Ga₅BP₆ in Pmm2 by DFT-HSE06 => calculated band-gap energy 1.7 eV
MnAu₅ in Cmmm by HSE03 => calculated band-gap energy 0.0 eV
V₃Cu in Cmmm, under 10 GPa pressure by HSEsol => calculated band-gap energy 0.0 eV
Ba₃CdTa₂O₉ in P3̄m1 by DFT-HSE06 => calculated band-gap energy 5.2 eV
Rb₂La₂SSe₃ in P3m1, lattice fixed to that of Cs₂La₂SSe₃ by DFT-r2SCAN => calculated band-gap energy 2.7 eV
LaYMo2N6 in Amm2 by DFT-HSE06 => calculated band-gap energy 1.7 eV
ordered MgS₀.₅Se₀.₅ in R3̄m, (0001) biaxial strain, ε∥ = +1%, ε⊥ = 0 by DFT-HSE06 => calculated band-gap energy 2.9 eV
Zn2GaAl2 in I4/mmm by DFT-r2SCAN => calculated band-gap energy 0.0 eV
Al₂CS in P4̄m2 by DFT-HSE06 => calculated band-gap energy 1.2 eV
NaCu₂ in Fd3̄m by MS-PBEl => calculated band-gap energy 0.0 eV
Zr₅WC₃ in P3m1 by DFT-HSE06 => calculated band-gap energy 0.0 eV
C4F12P2 in P-1 by DD-PBE0 => calculated band-gap energy 7.5 eV
CaMg₂Sb₂ in P3̄m1, (0001) biaxial strain, ε∥ = +3%, ε⊥ = 0 by DFT (LDA) => calculated band-gap energy 0.5 eV
Pt₃TeS₂Se₃ in Cm, [010] axis strained uniaxially by -3% by HSE06+D3(BJ) => calculated band-gap energy 0.0 eV
Ti3Ir2Ga3 in P-62m by optB88-vdW => calculated band-gap energy 0.0 eV
LaYTl2Te2S2 in P2/m by DFT-HSE06 => calculated band-gap energy 1.1 eV
anatase TiO₂ in I4₁/amd by DFT-r2SCAN => calculated band-gap energy 2.5 eV; vs experiment: band gap = 3.2 eV (anatase, bulk value)
SnSi5 in I-4m2, +3.6% uniaxial strain along [110] by r2SCANh => calculated band-gap energy 0.8 eV
Cd₂Zn₆S₅Se₃ in P3m1 by DFT-r2SCAN => calculated band-gap energy 1.4 eV
Ga₄NP₂Sb in P3m1, [11̄00] axis strained uniaxially by -1% by HISS => calculated band-gap energy 0.0 eV
BaCuSn₃ in I4mm by LAK => calculated band-gap energy 0.0 eV
YGe2TaO8 in I-4m2, on the lattice of ScGe2TaO8 by DFT-HSE06 => calculated band-gap energy 5.4 eV
Mg₃Pt₂Au in P4/mmm, +1.5% (110) biaxial strain by AM05 => calculated band-gap energy 0.0 eV
Sr₂Ca₂IBr₇ in Cm by mTASK => calculated band-gap energy 6.7 eV